compound & case & theory & remark & log10 of the uptake selectivity for Cu(111) over SiO2 (ratio of rates) at 150 °C & log10 of the uptake selectivity for Cu(111) over SiO2 (ratio of rates) at 250 °C \\
\hline
bare Cu(111) versus amorphous SiO2 with 4.1 OH per nm² & initial uptake of (cyclopentadienyl)tris(dimethylamido)hafnium after the inhibitor 1-octanethiol (100 Pa; a full layer wherever it stays), precursor at 10 Pa & transition-state theory on optB88-vdW//r2SCAN+rVV10 (no better than guessing on published processes) & r2SCAN+rVV10 missed its lab check on sticking probabilities; first steps on ideal surfaces, not a film's selectivity; one patch of a glass that a learned potential made; the slab has a lower form; this approach missed its lab check on selectivity; uptake on Cu(111) is rough & -50.4 & -42.0 \\